Computed values

formula  symmetry  case  functional  remark  result
monoclinic Mg₂ZnO₃  Cc, #9  -1.2% biaxial strain in the (001) plane  PBEsol  -  elastic strain energy 2.682 meV atom⁻¹; ⟨σ_∥⟩ (tension positive) -3.053 GPa
Ga2Te5  I4/m  +0.75% uniaxial strain along [100]  MACE-MPA-0 (machine-learned potential)  -  elastic strain energy 0.182 meV atom⁻¹; uniaxial stress σ (positive in tension) 0.234 GPa
orthorhombic BaSr₂CaO₄  Cmmm, #65  -2.4% biaxial strain in the (001) plane, other dimensions held  PBEsol  -  elastic strain energy 14.29 meV atom⁻¹; ⟨σ_∥⟩ (tension positive) -5.980 GPa
orthorhombic BiCuO₄  Cmmm, #65  -1% biaxial strain in the (001) plane  PET-OMat-S (machine-learned potential)  -  elastic strain energy 1.545 meV atom⁻¹; ⟨σ_∥⟩ (tension positive) -2.015 GPa
trigonal CaMn₂P₂  P3̄m1, #164  +0.75% uniaxial strain along [0001]  TPSS  doubtful  elastic strain energy 0.378 meV atom⁻¹; uniaxial stress σ (positive in tension) 1.111 GPa
GaO  Imm2  +1% uniaxial strain along [010]  vdW-DF3-opt1  -  elastic strain energy 0.188 meV atom⁻¹; uniaxial stress σ (positive in tension) 0.923 GPa
B3 BeTe  -  -1.5% uniaxial strain along [110]  PET-OMat-S (machine-learned potential)  -  elastic strain energy 1.787 meV atom⁻¹; uniaxial stress σ (positive in tension) -1.634 GPa
rhombohedral AcRhH₆  R3̄m, #166  -3% biaxial strain in the (0001) plane  r²SCAN  -  elastic strain energy 8.632 meV atom⁻¹; ⟨σ_∥⟩ (tension positive) -4.696 GPa
tetragonal Cs₃Ag₂Cl₂Br₃  I4/mmm, #139  +1% uniaxial strain along [110]  PBEsol  -  elastic strain energy 0.368 meV atom⁻¹; uniaxial stress σ (positive in tension) 0.327 GPa
ilmenite CdSnO3  R-3  -1.5% uniaxial strain along [11-20]  LDA  -  elastic strain energy 1.570 meV atom⁻¹; uniaxial stress σ (positive in tension) -2.599 GPa
trigonal CdZnS₂  P3m1, #156  -1% biaxial strain in the (0001) plane  PBEsol  -  elastic strain energy 1.835 meV atom⁻¹; ⟨σ_∥⟩ (tension positive) -1.155 GPa
YScAl2N4  C2/m  +1.2% biaxial strain in the (010) plane  r²SCAN  -  elastic strain energy 3.566 meV atom⁻¹; ⟨σ_∥⟩ (tension positive) 4.348 GPa
tetragonal RbKLi₂Se₂  P4mm, #99  +3% biaxial strain in the (110) plane, other dimensions held  MACE-MPA-0 (machine-learned potential)  -  elastic strain energy 7.010 meV atom⁻¹; ⟨σ_∥⟩ (tension positive) 1.341 GPa
monoclinic ZnN₆  P2₁/c, #14  +2% biaxial strain in the (001) plane  PET-MAD-S 1.6+D3(BJ) (machine-learned potential)  -  elastic strain energy 1.305 meV atom⁻¹; ⟨σ_∥⟩ (tension positive) 0.745 GPa
TaNO  I41md  -3% biaxial strain in the (001) plane  PBEsol  -  elastic strain energy 25.56 meV atom⁻¹; ⟨σ_∥⟩ (tension positive) -9.623 GPa
monoclinic HfO2  P21/c  +3% uniaxial strain along [001], other dimensions held  PBEsol  -  elastic strain energy 8.900 meV atom⁻¹; uniaxial stress σ (positive in tension) 9.102 GPa
MgY3N  Pm-3m  +3% biaxial strain in the (001) plane  HSE06  -  elastic strain energy 13.22 meV atom⁻¹; ⟨σ_∥⟩ (tension positive) 3.309 GPa
monoclinic CuCdAlS₃  Cm, #8  +2% biaxial strain in the (001) plane  MACE-MPA-0 (machine-learned potential)  -  elastic strain energy 4.075 meV atom⁻¹; ⟨σ_∥⟩ (tension positive) 1.524 GPa
monoclinic Au₂Ga₂Te₃Se  C2, #5  -3.6% biaxial strain in the (001) plane  SevenNet-l3i5 (machine-learned potential)  -  elastic strain energy 11.74 meV atom⁻¹; ⟨σ_∥⟩ (tension positive) -1.756 GPa
RbNaS  P4/nmm  -0.5% uniaxial strain along [001]  PBEsol+D3(BJ)  -  elastic strain energy 0.087 meV atom⁻¹; uniaxial stress σ (positive in tension) -0.146 GPa
monoclinic Pb₂CdS₂Se  Cm, #8  +3% biaxial strain in the (001) plane  SevenNet-l3i5 (machine-learned potential)  -  elastic strain energy 8.316 meV atom⁻¹; ⟨σ_∥⟩ (tension positive) 1.512 GPa
ilmenite-type MgGeO₃  -  -3% biaxial strain in the (10-10) plane  r²SCAN  -  elastic strain energy 20.83 meV atom⁻¹; ⟨σ_∥⟩ (tension positive) -11.88 GPa
rhombohedral BaTiO₃  R3m, #160  -2.4% uniaxial strain along [1-100], other dimensions held  PBEsol  -  elastic strain energy 7.073 meV atom⁻¹; uniaxial stress σ (positive in tension) -7.331 GPa
orthorhombic Mg₄ZnS₂Se₃  Imm2, #44  +1.5% biaxial strain in the (001) plane, other dimensions held  PBEsol  -  elastic strain energy 3.774 meV atom⁻¹; ⟨σ_∥⟩ (tension positive) 1.638 GPa
MoP2  Cmc21  +2% biaxial strain in the (100) plane, other dimensions held  PET-MAD-S 1.6 (machine-learned potential)  -  elastic strain energy 13.38 meV atom⁻¹; ⟨σ_∥⟩ (tension positive) 6.949 GPa
tetragonal Li₂O  P4₂/mnm, #136  -1.2% biaxial strain in the (110) plane  PET-OMat-S (machine-learned potential)  -  elastic strain energy 1.753 meV atom⁻¹; ⟨σ_∥⟩ (tension positive) -2.483 GPa
greenockite (CdS)  -  +2.25% shear strain between [0001] and [1-100]  PET-OMat-S+D3(BJ) (machine-learned potential)  -  elastic strain energy 0.529 meV atom⁻¹; τ 0.314 GPa
TiO₂(B)  -  +1.5% uniaxial strain along [001], other dimensions held  LDA  -  elastic strain energy 2.657 meV atom⁻¹; uniaxial stress σ (positive in tension) 4.766 GPa
rutile SnO₂  P4₂/mnm, #136  -3% biaxial strain in the (110) plane, other dimensions held  PBEsol  -  elastic strain energy 41.77 meV atom⁻¹; ⟨σ_∥⟩ (tension positive) -19.21 GPa
tetragonal Mg₂CdZnO₄  P4̄m2, #115  -0.5% uniaxial strain along [001]  optPBE-vdW  -  elastic strain energy 0.057 meV atom⁻¹; uniaxial stress σ (positive in tension) -0.233 GPa
LiO  P42/mnm  +1.6% uniaxial strain along [100]  r²SCAN  -  elastic strain energy -0.068 meV atom⁻¹; uniaxial stress σ (positive in tension) -0.173 GPa
Ba2ZnTe2F2  P-4m2  +1.12% shear strain between [001] and [100]  SevenNet-0 (machine-learned potential)  -  elastic strain energy 0.216 meV atom⁻¹; τ 0.227 GPa